[r2SCAN] V6Mo5Sb (space group Immm): electron occupation of the 5p subshell per antimony atom = 3.6, centre of gravity of the occupied Sb 5p states with respect to the Fermi energy = -4.82 eV
[r2SCAN+rVV10] Sr4As3 (space group Pbam): B0 = 39 GPa
[HSE06] Cs2CoI5 (space group I4mm): maximum absolute local magnetic moment on Co (atomic-sphere integration) = 2.42 μ_B
[r2SCAN+rVV10] TiSeS (space group R3m): mean Bader atomic volume of titanium = 9.1 Å^3, mean Bader atomic volume of selenium = 28.6 Å^3, mean Bader atomic volume of sulfur = 26.3 Å^3